Simulation summary

## Co on the Al site at the coincidence interface between RuAl(110) and Ta-terminated TaN(0001) in the WC structure, most stable site, one solute atom per 1.51 nm², matched at 6:10 surface cells, rotated by 24.7°, TaN strained by 1.6% and -0.5%
DFT (r2SCAN) results
remark: an idealized interface, with no sites tried inside the TaN
shortest Co-Ru distance from the solute: 2.54 Å
shortest Co-Ta distance from the solute: 2.61 Å
shortest Co-Al distance from the solute: 2.80 Å
Bader charge of the Co solute: -0.02 e
Hirshfeld magnetic moment of the Co solute: 1.60 μB
Voronoi volume of the Co solute: 14.2 Å³